rhombohedral ordered AlAs$_{0.8}$Sb$_{0.2}$ (R3m, No. 160) was studied in PBEsol, where its single-crystal elastic constant C13 equals 35.66 GPa, its single-crystal elastic constant C33 equals 132.6 GPa, its single-crystal elastic constant C44 equals 32.09 GPa, its Poisson's ratio (Voigt–Reuss–Hill average) equals 0.269, its H$_V$ (empirical estimate) equals 5.544 GPa and its isotropic aggregate V$_P$ equals 5.498 km s⁻¹.

trigonal MgCa$_2$S$_3$ (P$\bar{3}$m1, No. 164) was studied in PBEsol, where its single-crystal elastic constant C13 equals 41.25 GPa, its single-crystal elastic constant C33 equals 118.7 GPa, its single-crystal elastic constant C44 equals 47.85 GPa, its Poisson's ratio (Voigt–Reuss–Hill average) equals 0.237, its isotropic aggregate V$_P$ equals 6.769 km s⁻¹ and its speed of sound (shear waves, polycrystal) equals 3.974 km s⁻¹.

tetragonal Al$_2$NiTa (P4/mmm, No. 123) was studied in HISS, where its single-crystal elastic constant C13 equals 129.3 GPa, its single-crystal elastic constant C33 equals 244.3 GPa, its single-crystal elastic constant C44 equals 134.4 GPa, its Poisson's ratio (Voigt–Reuss–Hill average) equals 0.265, its isotropic aggregate V$_P$ equals 5.951 km s⁻¹ and its speed of sound (shear waves, polycrystal) equals 3.364 km s⁻¹.

Within PBEsol, trigonal Hf$_2$CN$_4$ (P$\bar{3}$m1, No. 164) is found to have a single-crystal elastic constant C13 of 115.4 GPa, a single-crystal elastic constant C33 of 338.7 GPa, a single-crystal elastic constant C44 of 16.15 GPa, a Poisson's ratio (Voigt–Reuss–Hill average) of 0.412, an isotropic aggregate V$_P$ of 5.172 km s⁻¹ and a speed of sound (shear waves, polycrystal) of 2.001 km s⁻¹.

trigonal Zn$_2$MgS$_2$Se (P3m1, No. 156) was studied in PBEsol, where its single-crystal elastic constant C13 equals 41.67 GPa, its single-crystal elastic constant C33 equals 117.4 GPa, its single-crystal elastic constant C44 equals 18.59 GPa, its Poisson's ratio (Voigt–Reuss–Hill average) equals 0.336, its isotropic aggregate V$_P$ equals 5.057 km s⁻¹ and its speed of sound (shear waves, polycrystal) equals 2.513 km s⁻¹.

tetragonal AgAuScY (P4mm, No. 99) was studied in PBEsol, where its single-crystal elastic constant C13 equals 76.35 GPa, its single-crystal elastic constant C33 equals 136.0 GPa, its single-crystal elastic constant C44 equals 39.70 GPa, its direction-averaged Drude plasma frequency equals 4.460 eV, its in-plane Drude plasma frequency equals 4.907 eV and its intraband plasma frequency ω$_p$ (E ∥ c) equals 3.393 eV.

Within PBEsol, tetragonal Au$_2$RhY (I4/mmm, No. 139) is found to have a single-crystal elastic constant C13 of 116.3 GPa, a single-crystal elastic constant C33 of 208.0 GPa, a single-crystal elastic constant C44 of 73.02 GPa, a direction-averaged Drude plasma frequency of 3.419 eV, an in-plane Drude plasma frequency of 3.085 eV and an intraband plasma frequency ω$_p$ (E ∥ c) of 4.005 eV.

rhombohedral HfYN$_2$ (R$\bar{3}$m, No. 166) was studied in PBEsol, where its single-crystal elastic constant C13 equals 129.1 GPa, its single-crystal elastic constant C33 equals 424.7 GPa, its single-crystal elastic constant C44 equals 179.1 GPa, its Poisson's ratio (Voigt–Reuss–Hill average) equals 0.206, its isotropic aggregate V$_P$ equals 6.770 km s⁻¹ and its speed of sound (shear waves, polycrystal) equals 4.121 km s⁻¹.

Within vdW-DF3-opt2, tetragonal Rb$_2$TeF$_4$Br$_2$ (I4/mmm, No. 139) is found to have a single-crystal elastic constant C13 of 12.56 GPa, a single-crystal elastic constant C33 of 37.13 GPa, a single-crystal elastic constant C44 of 1.28 GPa, a Poisson's ratio (Voigt–Reuss–Hill average) of 0.404, an isotropic aggregate V$_P$ of 2.439 km s⁻¹ and a speed of sound (shear waves, polycrystal) of 0.977 km s⁻¹.

hexagonal Sn$_2$InFe$_3$ (P6/mmm, No. 191) was studied in PBEsol (remark: not the ground state), where its single-crystal elastic constant C13 equals 51.06 GPa, its single-crystal elastic constant C33 equals 225.5 GPa, its single-crystal elastic constant C44 equals 59.74 GPa, its maximum spin magnetic moment on a single atom equals 1.821 μ_B, its Poisson's ratio (Voigt–Reuss–Hill average) equals 0.261 and its isotropic aggregate V$_P$ equals 4.976 km s⁻¹.

Within PBEsol, tetragonal Al$_3$CuP$_2$Se$_2$ (P$\bar{4}$m2, No. 115) is found to have a single-crystal elastic constant C13 of 63.82 GPa, a single-crystal elastic constant C33 of 109.6 GPa, a single-crystal elastic constant C44 of 45.72 GPa, a Poisson's ratio (Voigt–Reuss–Hill average) of 0.306, an isotropic aggregate V$_P$ of 5.939 km s⁻¹ and a speed of sound (shear waves, polycrystal) of 3.140 km s⁻¹.

tetragonal AlGa$_2$BAs$_4$ (I$\bar{4}$2m, No. 121) was studied in PBEsol, where its single-crystal elastic constant C13 equals 58.35 GPa, its single-crystal elastic constant C33 equals 127.0 GPa, its single-crystal elastic constant C44 equals 65.94 GPa, its Poisson's ratio (Voigt–Reuss–Hill average) equals 0.239, its H$_V$ (empirical estimate) equals 7.930 GPa and its isotropic aggregate V$_P$ equals 5.570 km s⁻¹.

trigonal ZnLiKO$_2$ (P3m1, No. 156) was studied in PBEsol, where its single-crystal elastic constant C13 equals 41.19 GPa, its single-crystal elastic constant C33 equals 148.0 GPa, its single-crystal elastic constant C44 equals 42.83 GPa, its Poisson's ratio (Voigt–Reuss–Hill average) equals 0.254, its isotropic aggregate V$_P$ equals 5.956 km s⁻¹ and its speed of sound (shear waves, polycrystal) equals 3.420 km s⁻¹.

rhombohedral PbCaSe$_2$ (R$\bar{3}$m, No. 166) was studied in PBEsol, where its single-crystal elastic constant C13 equals 39.98 GPa, its single-crystal elastic constant C33 equals 83.45 GPa, its single-crystal elastic constant C44 equals 43.68 GPa, its Poisson's ratio (Voigt–Reuss–Hill average) equals 0.260, its isotropic aggregate V$_P$ equals 3.868 km s⁻¹ and its speed of sound (shear waves, polycrystal) equals 2.203 km s⁻¹.

Within HSE03, rhombohedral Ag$_2$MgBa (R$\bar{3}$m, No. 166) is found to have a single-crystal elastic constant C13 of 16.04 GPa, a single-crystal elastic constant C33 of 42.77 GPa, a single-crystal elastic constant C44 of 11.97 GPa, a Poisson's ratio (Voigt–Reuss–Hill average) of 0.288, an isotropic aggregate V$_P$ of 3.100 km s⁻¹ and a speed of sound (shear waves, polycrystal) of 1.691 km s⁻¹.

Within PBEsol, AlGaIn4P6 (P3m1, #156) is found to have a single-crystal elastic constant C13 of 38.52 GPa, a single-crystal elastic constant C33 of 147.4 GPa, a single-crystal elastic constant C44 of 29.19 GPa, a Poisson's ratio (Voigt–Reuss–Hill average) of 0.287, a H$_V$ (empirical estimate) of 5.357 GPa and an isotropic aggregate V$_P$ of 5.228 km s⁻¹.

tetragonal ZnPdRhHf (I$\bar{4}$m2, No. 119) was studied in HSE06, where its single-crystal elastic constant C13 equals 152.5 GPa, its single-crystal elastic constant C33 equals 247.8 GPa, its single-crystal elastic constant C44 equals 88.25 GPa, its Poisson's ratio (Voigt–Reuss–Hill average) equals 0.330, its isotropic aggregate V$_P$ equals 4.709 km s⁻¹ and its speed of sound (shear waves, polycrystal) equals 2.371 km s⁻¹.

Within PBEsol, trigonal CuAuLaCa (P3m1, No. 156) is found to have a single-crystal elastic constant C13 of 38.38 GPa, a single-crystal elastic constant C33 of 118.7 GPa, a single-crystal elastic constant C44 of 21.17 GPa, a direction-averaged Drude plasma frequency of 3.331 eV, an in-plane Drude plasma frequency of 3.297 eV and an intraband plasma frequency ω$_p$ (E ∥ c) of 3.397 eV.

V3S4Se2 (P3m1) was studied in rVV10, where its single-crystal elastic constant C13 equals 19.83 GPa, its single-crystal elastic constant C33 equals 49.00 GPa, its single-crystal elastic constant C44 equals 14.35 GPa, its maximum spin magnetic moment on a single atom equals 0.771 μ_B and its Poisson's ratio (Voigt–Reuss–Hill average) equals 0.229.

BaAgN2 (P4/mmm) was studied in PBEsol, where its single-crystal elastic constant C13 equals 45.30 GPa, its single-crystal elastic constant C33 equals 91.05 GPa, its single-crystal elastic constant C44 equals 34.26 GPa, its direction-averaged Drude plasma frequency equals 4.171 eV, its in-plane Drude plasma frequency equals 4.573 eV and its intraband plasma frequency ω$_p$ (E ∥ c) equals 3.220 eV.

MgLaMn2Al (I-4m2) was studied in PBEsol, where its single-crystal elastic constant C13 equals 58.08 GPa, its single-crystal elastic constant C33 equals 124.3 GPa, its single-crystal elastic constant C44 equals 49.13 GPa, its maximum spin magnetic moment on a single atom equals 1.027 μ_B, its Poisson's ratio (Voigt–Reuss–Hill average) equals 0.293 and its isotropic aggregate V$_P$ equals 4.883 km s⁻¹.

Within PBEsol, tetragonal RhPdSc$_2$ (P4/mmm, No. 123) is found to have a single-crystal elastic constant C13 of 115.7 GPa, a single-crystal elastic constant C33 of 179.2 GPa, a single-crystal elastic constant C44 of 55.34 GPa, a direction-averaged Drude plasma frequency of 5.409 eV, an in-plane Drude plasma frequency of 4.764 eV and an intraband plasma frequency ω$_p$ (E ∥ c) of 6.510 eV.

Within PBEsol, tetragonal Ga$_2$Sr$_3$O$_6$ (I4/mmm, No. 139) is found to have a single-crystal elastic constant C13 of 64.42 GPa, a single-crystal elastic constant C33 of 215.7 GPa, a single-crystal elastic constant C44 of 58.57 GPa and a Poisson's ratio (Voigt–Reuss–Hill average) of 0.299.

Within PBEsol, trigonal Zn$_3$BeS$_3$Te (P3m1, No. 156) is found to have a single-crystal elastic constant C13 of 40.78 GPa, a single-crystal elastic constant C33 of 152.8 GPa, a single-crystal elastic constant C44 of 25.73 GPa, a Poisson's ratio (Voigt–Reuss–Hill average) of 0.303, an isotropic aggregate V$_P$ of 5.036 km s⁻¹ and a speed of sound (shear waves, polycrystal) of 2.675 km s⁻¹.